First-principles data

RPBE on r2SCAN geometries gives 1/3[1-100](0001) slip in Zn (space group P6₃/mmc) (remark: not checked against measurements) an unstable stacking fault energy γ_usf with relaxation only normal to the slip plane of 100 mJ/m² and a γ-surface energy at the full slip vector, atoms relaxed only perpendicular to the slip plane of 88.1 mJ/m².

RPBE//rev-vdW-DF2 gives the reaction SiI3N(C(CH3)(NCH3))(CH3)* → Me-amd* + SiI3* on Si-terminated MnP-type RhSi(011) (axes b < a < c) (Me-amd: N,N'-dimethylacetamidinate) (remark: a lower, chelated state may have been missed; only an estimate, as no saddle converged; a reactant or product has no intact minimum; further bonds break past the saddle; the reactant is unbound in this method, so this means little) an energy barrier for the surface reaction from the adsorbed initial state of 0.68 eV.

rev-vdW-DF2 predicts that TiCp adsorbed on Si-terminated C54-TiSi2(111) has a smallest bond length between Ti of the adsorbate and Si of the surface of 2.59 angstrom, a shortest Ti(adsorbate)–Ti(surface) bond length of 2.79 angstrom, a longest intra-adsorbate Ti-C bond length of 2.37 angstrom and a d_C–C of the adsorbed species of 1.42 angstrom.

r2SCAN-D4//ωB97X-D3(BJ) gives the gas-phase dissociative electron attachment e⁻ + SiH2(OMe)2 → SiH(OMe)2 + H⁻ (remark: not checked against measurements) an E_th (thermochemical, 0 K) of 3.13 eV.

PBEsol predicts that the point defect Co_Al in AlMo₃ (space group Pm-3n) has a m_loc(Co defect), sign relative to the total moment of the cell of 0.97 μB.

ωB97M-V/SMD//B3LYP-D4 with no outer waters predicts that the binding of Cl⁻ to [ZrCl₃(H₂O)₄]⁺ in water to give [ZrCl₄(H₂O)₂] and 2 H₂O (remark: this method missed its lab check; the method's mean absolute error on like measurements is 8.1 log units) has a log stability constant (log₁₀ K) at 25 °C of 8.4 and a standard Gibbs free energy of reaction at 25 °C of -47.7 kJ/mol.

LDA predicts that the rutile polymorph of TiO₂ ((111) thin film at an equibiaxial strain of -2%, C2/m phase, axes of the rutile prototype with a ≤ b) (remark: the same calculation in r2SCAN+rVV10 missed its lab check; functionals disagree on whether it's polar; r2SCAN+rVV10 missed a lab check of how strain shifts anatase's soft mode; undoped rutile TiO2 comes out much too soft) has a polar soft-mode frequency ω_SM along a of 72 cm⁻¹, a soft TO mode frequency for E ∥ b of 72 cm⁻¹, a soft-mode frequency along the c axis of 72 cm⁻¹, a soft-mode fraction of the ionic dielectric constant along a of 0.47, a soft-mode fraction of the ionic dielectric constant along b of 0.47 and a soft-mode fraction of the ionic dielectric constant along c of 0.47.

r2SCAN+rVV10 predicts that 1,2,4-triazole adsorbed on hydroxylated monoclinic HfO2(-111), with 2.3 terminal OH and 2.3 bridging OH per nm² (coverage 0.76 × 10¹⁴ cm⁻², molecular state) has a net QTAIM charge of the adsorbate of 0.04 e and a vacuum energy level shift on adsorption of -0.08 eV.

r2SCAN gives an O atom (bonded to 3 In and 1 Zn; 3.77 Å from the defect) at interstitial H (charge -1; as a hydroxyl; nearest metals In at 2.6 Å, Zn at 2.6 Å, In at 2.6 Å, Zn at 2.7 Å and In at 2.9 Å) in amorphous In-Zn oxide (In:Zn = 1:1) (remark: not checked against measurements; a learned potential made the glass; it may ionize in a larger cell; metals trap two of the electrons, and in HSE06 such forms are almost never as stable as charge +1; without the cell's charged background, about 0.2 eV higher per unit of positive charge; with the core hole its sign may differ) an initial-state O 1s binding energy relative to the average for oxygen in the defect-free film of 0.32 eV and an O 1s BE shift (initial state only, same atom, defective minus pristine) of 0.08 eV.

PBE0-D3(BJ)/SMD//B3LYP-D4 with 12 explicit outer waters predicts that the reaction [Si(OH)₄] + C₃H₄O₄ ⇌ [Si(C₃H₃O₄)(OH)₃(H₂O)] in aqueous solution (ligand, in any protonation state: malonate) (remark: not checked against measurements, and ωB97M-V/SMD's mean absolute error on binding constants is 1.8 log units) has a log_10 K (25 °C) of -7.9.

r2SCAN gives the point defect Hᵢ in β-Si₃N₄ (space group P6₃/m) (total magnetization (μB): 0 for q = +1, 1 for q = 0, metastable minimum for q = +1) (remark: one charge is never the lowest (negative U)) a ΔQ (+1/0) of 1.92 amu^½ Å and a maximum atomic displacement between charge states +1 and 0 of 1.17 angstrom.

LAK on r2SCAN geometries predicts that an O atom (bonded to 2 In and 2 Ga; 3.11 Å from the defect) at an O vacancy (charge +2; the missing O was bonded to 1 In, 1 Ga and 2 Zn; nearest metals Zn at 1.6 Å, In at 2.3 Å, Zn at 2.3 Å, Ga at 2.7 Å and In at 3.4 Å) in a-InGaZnO₄ cooled at a rate of 270 × 10¹² K/s (remark: such values missed their lab check; a learned potential made the glass; the sign means little, as η is near 1) has a ¹⁷O NMR quadrupolar coupling parameter C_Q of 1.75 MHz.

ωB97M-V/SMD//B3LYP-D4 with 12 explicit outer waters gives the solution-phase equilibrium C₂H₂N₃⁻ + [Mn(H₂O)₆]²⁺ ⇌ [Mn(C₂H₂N₃)(H₂O)₅]⁺ + H₂O (solvent: water) (ligand, in any protonation state: 1,2,4-triazole) (remark: this method missed its lab check; the method's mean absolute error on like measurements is 1.8 log units) a log stability constant (log₁₀ K) at 25 °C of 3.6 and a standard Gibbs free energy of reaction at 25 °C of -20.6 kJ/mol.

ωB97M-V//ωB97X-D3(BJ) gives the gas-phase electron-impact dissociative ionization GeClI₃ + e⁻ → I⁺ + GeClI₂ + 2e⁻ (remark: not checked against measurements) an E_th (thermochemical, 0 K) of 12.58 eV.

PBE0-D3(BJ)/SMD//B3LYP-D4 gives the aqueous cleavage of the Si-N bond of Si(CH3)3-NHSiH3 (a cluster model of SiCN) by acid hydrolysis with H3O⁺ (3 further explicit waters, etchant at 1 mol/L, an alternative to the lowest path found, direct path with no adduct) (remark: this method missed its lab check; ωB97M-V's Si-N barriers are far below those from measured etch rates) an overall free-energy barrier ΔG‡ (25 °C, largest climb from the reactants or any earlier minimum) of 36.5 kJ/mol.

HSEsol gives a C_Al-C_Al pair in sapphire (Al₂O₃) (lowest-energy structure taken separately for each charge) (remark: the supercell may bias an open shell's anisotropy; not checked against measurements) a sensitivity of the defect formation energy to biaxial tensile strain in the (001) plane, charge state +4, electron chemical potential at the VBM of 357 meV/%, a rate of change of the formation energy with uniaxial-stress tensile strain along [100], q = +4, Fermi energy at the valence band edge, lowest value over orientations of 104 meV/% and a max ∂E_form/∂ε for [100] uniaxial stress, tension positive, maximum taken over orientations, charge state q = +4, ε_F = VBM of 144 meV/%.

LDA predicts that wurtzite GaN doped with Sc (33.3% of all cation sites), with the dopants restricted to alternating c-planes (fully relaxed Ga₃₂Sc₁₆N₄₈ supercell) has an a of 3.263 angstrom and a c lattice parameter of 5.184 angstrom.

rev-vdW-DF2 gives cyclo[C(CH₂CH₃)CH₂CH₂CH₂CH₂CH₂]* on Mo(111) a smallest bond length between C of the adsorbate and Mo of the surface of 2.24 angstrom, a smallest bond length between H of the adsorbate and Mo of the surface of 1.99 angstrom, a r_max(C–C), adsorbate-internal bonds of 1.53 angstrom and a carbon–hydrogen bond length in the adsorbate of 1.17 angstrom.

rev-vdW-DF2//r2SCAN+rVV10 predicts that the etch step *InF2 + HCl(g) → *InF2-Cl + H (on 1 O) (HCl splitting its H-Cl bond) on fluorinated bixbyite In₂O₃(111) surface with 3.4 bridging F/nm² (1.78 nm² slab model) (remark: not checked against measurements) has an energy change on forming the product from the separated reactants of -1.14 eV.

ωB97M-V/C-PCM//B3LYP-D4 predicts that H₃O⁺-mediated Si–N hydrolysis in the SiN_x cluster model Si(NH₂)₂F-NHSiH₃ in aqueous acid (plus 2 explicit H2O, etchant conc. 1 M, proceeding associatively) (remark: this method missed its lab check; probably overstates the barrier, as another protonated group would leave first; another path, with a much lower barrier, may be taken instead; ωB97M-V's Si-N barriers are far below those from measured etch rates) has an overall free-energy barrier ΔG‡ (25 °C, largest climb from the reactants or any earlier minimum) of 45.7 kJ/mol and a log₁₀(k_TST/s⁻¹) per bond (25 °C, [etchant] = 1 M) of 4.8.

RPBE//r2SCAN+rVV10 predicts that the reaction Cl* + H* → HCl(g) (recombinative desorption) with one atom from each of two neighbouring top atoms that aren't dimerised (SiH-Cl and SiH-H) on otherwise H-covered Si(001)-2×1, strained by +1.5% in its plane (2.44 nm² cell) (remark: r2SCAN+rVV10 missed its lab check on barriers; a lower path may exist) has a reaction barrier of 2.04 eV and a reverse barrier from the adsorbed products of 1.49 eV.

r2SCAN-D4//ωB97X-D3(BJ) predicts that the reaction MnH(CO)₂(g) + e⁻ → MnH(CO)⁻(g) + CO(g) (remark: not checked against measurements; a ground state's spin is unsure) has an E_th (thermochemical, 0 K) of 0.25 eV.

optB88-vdW//rev-vdW-DF2 gives the SiH₂Cl* ⟶ SiH₂* + Cl* dissociation on the mixed Ru/Si-terminated (110) facet of RuSi (CsCl type) (remark: not checked against measurements) a reaction energy for separately adsorbed reactants and products of 0.64 eV.

ωB97M-V//ωB97X-D3(BJ) gives the gas-phase dissociation WOCl4(C2H4)⁺ (rearranged) → WOCl4⁺ + C2H4 (remark: not checked against measurements) a 0 K dissociation energy of 1.22 eV.